## Zn substituting for Ni at the Σ5 (310)[001] symmetric tilt grain boundary in CsCl-type NiAl, one solute atom per 0.78 nm²
RPBE results
remark: not checked against measurements
E_seg at the most stable segregation site, relative to a substitutional site in bulk NiAl (negative if bound): -0.62 eV

## (Li, V)-codoped w-AlN with Li on 4.17% and V on 4.17% of cation sites, cell and ions relaxed to zero stress, one Al44Li2V2N48 SQS cell, single ferroelectric domain
PBEsol results
remark: the same calculation in r2SCAN+rVV10 missed its lab check
piezoelectric modulus d33: 7.6 pm/V
piezoelectric modulus d31: -3.0 pm/V
piezoelectric modulus d15: -2.8 pm/V
d33,f (clamped film, along c): 5.54 pm/V

## amorphous In-Ga-Zn-O (In:Ga:Zn = 1:1:2), interstitial H (charge 0; as H on metal; nearest metals Zn at 1.7 Å, In at 1.8 Å, Zn at 2.7 Å, Ga at 3.3 Å and In at 3.4 Å)
r2SCAN results
remark: not checked against measurements; a learned potential made the glass; the structure isn't a minimum in HSE06; this form is never the stable one in HSE06
square root of the second central moment of the full EPR spectrum due to In, Ga and H hyperfine interactions: 23.6 mT
root-mean-square width of the entire electron spin resonance spectrum arising from indium, gallium and hydrogen hyperfine interactions (neglecting the nucleus that broadens it most): 16.1 mT
PR_spin (fraction of cell, ≈160 atoms): 0.072

## bare Cu(111), N atom (in C6H16NSi; bonded to 2 C and Si) of reacted SiH3(NiPr2) (split into C6H16NSi (on Cu) and H (on Cu)), coverage 1.14 per nm²
RPBE ΔSCF on r²SCAN+rVV10 geometries results
remark: not checked against measurements; other products may be lower
ΔBE(N 1s) vs. N bonded to 2 C and Si in SiH3(NiPr2)(g) (adsorbate-free surface work function added): -1.08 eV

## gaseous Mn(dmamp)2, dmamp: 1-dimethylamino-2-methyl-2-propoxo
PBE0-D3(BJ) results
energy of the quartet relative to the sextet: 67.8 kJ/mol

## F_O in a-In2O3, site: O, original coordination: 4 In (2.10, 2.18, 2.21, 2.22 Å)
HSE06 results
remark: a learned potential made the glass; not checked against measurements; one site in one model; in a larger cell the conduction band may take its electrons; includes a lasting rearrangement of the glass
trap depth E_c − E_t (1+/1-): -1.05 eV

## carbon-doped oxide (SiCOH) with one CH3 per Si (amorphous Si22C22O33H66 model), reaction Si-O + H2 → Si-H + H-O of one molecule with one Si-O bond, one site selected for low final-state energy, d(Si–O) = 1.63 Å, ∠Si–O–Si = 135°, attacked Si with 3 O and 1 C neighbors, leaving O with 2 Si
r²SCAN+rVV10 results
remark: barely checked against measurements; the glass is a bond-switching model; probably about 0.2 eV too low, to judge by coupled cluster on molecules
energy of the activated complex relative to the free gas and the bare glass: 2.52 eV
E_TS − E(lowest state of the molecule beside the bond): 2.27 eV

## regular C-C bond with added F near the interface of SiO2 on the polar faces of 4H-SiC (model 4), interface 1 (SiO2 on the silicon face, (0001), of 4H-SiC), 1.1 Å into the 4H-SiC
HISS results
remark: one site in one model; a metastable level in HSE06; the passivant doesn't stay bonded at the defect; the defect moves or rebonds away from this site; the same calculation in HSE06 missed its lab check
position of the +1/0 charge transition level relative to the valence-band maximum of 4H-SiC: 1.67 eV
position of the 0/-1 charge transition level relative to the valence-band maximum of 4H-SiC: 1.18 eV

## bare NiSi(010), in the setting Pnma, whose b is the shortest axis, etch step CF4(g) → CF3 (on 1 Ni) + F (on 1 Si) (CF4 breaking its C-F bond), 1.13 nm² cell
rev-vdW-DF2//r²SCAN+rVV10 results
remark: not checked against measurements; the surface is metastable, as it has a lower form
activation energy E_a, referenced to the adsorbed state: 1.09 eV
E_TS − E_separated reactants: 0.96 eV
transition-state energy relative to the final state, E_TS − E_FS: 2.52 eV
largest cumulative energy rise between any state and a later one on the reaction pathway: 1.09 eV

## gas-phase reaction Hf(CH3O)(MeCp)2(CH3) + cyclo[CH2SiH2CH2SiH2] → Hf(CH2SiH2CH2SiH2CH3)(CH3O)(MeCp)2, second reactant: a molecular model of a carbosilane ring of two Si; surface modeled: a low-k organosilicate
r²SCAN-D4//ωB97X-D3(BJ) results
remark: not checked against measurements
298 K reaction enthalpy: -106.3 kJ/mol

## uncovered (0001) face of ruthenium, C atom (in C6H13S; bonded to 2 H, C and S) of reacted HexSH (split into C6H13S (on Ru) and H (on Ru)), at a coverage of 0.99/nm²
RPBE ΔSCF on r²SCAN+rVV10 geometries results
remark: its lab check passed, but had no case like this; other products may be lower
E_B(C 1s) (E_F = 0, calibrated to one experimental line): 284.86 eV

## (2×2)-O_fcc/Ir(111) at θ_O = 0.25, Cl atom (in Cl4Ta; bonded to Ta, and to Ir of the surface; Cl-Ta 2.79 Å, Cl-surface Ir 2.37 Å) of reacted TaCl5 (split into Cl4Ta (on Ir and O) and Cl (on Ir)), at a coverage of 0.98/nm²
r²SCAN ΔSCF on r²SCAN+rVV10 geometries results
remark: not checked against measurements; other products may be lower
core-level shift (CLS) of Cl 2p3/2, after addition of the surface's pre-adsorption work function, with respect to the mean over the distinct Cl atoms bound to Ta in the free TaCl5 molecule: -2.71 eV
initial-state part of the Cl 2p3/2 shift (relative to Cl bonded to Ta in gaseous TaCl5, the mean over its unlike such atoms, after adding the adsorbate-free surface's work function): -0.14 eV
final-state (screening) part of the Cl 2p3/2 shift (relative to Cl bonded to Ta in gaseous TaCl5, the mean over its unlike such atoms, after adding the adsorbate-free surface's work function): -2.57 eV

## an isolated pair of neutral Ar and Se atoms, lowest electronic state found, relative to the separate atoms
scalar-relativistic LDA results
remark: not checked against measurements
E_int at R = 1.1 Å: 73.27 eV
E_int at R = 1.2 Å: 47.44 eV
E_int at R = 1.3 Å: 30.49 eV
E_int at R = 1.4 Å: 19.50 eV
E_int at R = 1.5 Å: 12.39 eV
E_int at R = 1.6 Å: 7.830 eV

## gas-phase reaction Al(EtCp)I2 → Al(cyclo[C(CH2)CHCHCHCH])I2 + CH3
a collision-limit estimate on ωB97M(2)//PBE0-D3(BJ) with Lindemann falloff results
remark: not checked against measurements
common logarithm of an upper bound to k in s⁻¹ at 300 °C, N2 bath gas at 100 Pa: -12.0

## gaseous B(allyl)Me2⁻, doublet, anion of: (allyl)dimethylborane
ωB97X-D3(BJ) results
remark: the ion is at best metastable
B Hirshfeld charge: 0.01 e
net charge on the allyl group from Hirshfeld population analysis: -0.56 e
Hirshfeld fragment charge per coordinated methyl group: -0.22 e
Hirshfeld spin population on the B atom: 0.05
Hirshfeld spin population on the allyl ligand: 0.91
Hirshfeld spin on each CH₃ ligand: 0.01

## Co(PF3)2/CoSi2(110) with mixed Co/Si termination
rev-vdW-DF2 results
remark: this method missed its lab check
formation energy referenced to solid Co and gas-phase HF, PH3 and H2: -5.08 eV

## amorphous In-Ga-Zn-O (In:Ga:Zn = 1:2:1), Zn atom (bonded to 4 O; 3.86 Å from the defect) at an O vacancy holding one H (charge +1; as H on metal; the missing O was bonded to 1 In and 2 Ga; nearest metals Ga at 1.8 Å, In at 1.9 Å, Ga at 2.2 Å, Ga at 3.6 Å and Ga at 3.7 Å)
HSE06 on r²SCAN geometries results
remark: such values missed their lab check; a learned potential made the glass; includes a lasting rearrangement of the glass
QCC C_Q for Zn-67: 37.1 MHz

## clean Au(111) single-crystal surface, ordered monolayer of the carboxylic acid C5H10O2 (R-COOH → RCOO* + ½ H2, R = butyl), coverage 5.49 molecules nm⁻², 2 per surface cell
rev-vdW-DF2 results
remark: without the herringbone reconstruction
number of gauche dihedrals in the tail chains: 0 per cell
average number of bonds between adsorbate and surface, N_b: 2 per molecule
bond length ⟨r(O_mol–Au_surf)⟩: 2.23 Å

## rhombohedral Sb2Te3 (R-3m, #166), chromium replacing antimony
HSE06 results
closest chromium–tellurium distance, charge state 0: 2.79 Å
displacement of Cr from the lattice site in charge state 0: 0.30 Å
closest chromium–tellurium distance, charge state -1: 2.81 Å
displacement of Cr from the lattice site in charge state -1: 0.19 Å

## gas-phase reaction TaO(OiPr)3 → TaO(OH)(OiPr)2 + propene
ωB97M-V//PBE0-D3(BJ) results
remark: not checked against measurements
single-step barrier height in enthalpy at 298 K: 240.9 kJ/mol
ΔG‡ (298 K, 1 bar), one step: 233 kJ/mol
ΔG‡ (500 K, 1 bar), one step: 227 kJ/mol
ΔG‡ (700 K, 1 bar), one step: 222 kJ/mol

## a-InGaZnO4 at a low density of 5.53 g/cm³, Zn atom (bonded to 4 O at 1.92 to 1.98 Å), defect-free, melt-quenched sample 2
LAK on r²SCAN geometries results
remark: such values missed their lab check; a learned potential made the glass
QCC C_Q for Zn-67: -5.4 MHz

## zinc-blende GaAs (F-43m), N on As's site next to Si on As's site, charge -1, atom: N with 4 Ga at 2.05 to 2.10 Å, part of the defect
r2SCAN results
ground-state q_Bader(N): -1.35 e

## HCl/hydroxylated m-HfO2(001), θ(HCl) = 0.9 nm⁻², bridging OH before adsorption 7.6 nm⁻², reaction HCl(g) → HCl(surface, split or whole), surface unit cell of 1.05 nm²
r²SCAN+rVV10 results
remark: not checked against measurements
ΔE_r averaged over coverage from 0 to this value: -1.68 eV

## bare Mo(110), O atom (bonded to Ru) of intact adsorbed RuO4, coverage 0.89 per nm²
r²SCAN+rVV10 results
remark: partly dissociated, with a bond stretched by over 18%; at best metastable, as a reacted form is lower
oxygen–ruthenium bond length: 1.65 Å
Δz above the uppermost heavy atom of the adsorbate-free surface: 4.3 Å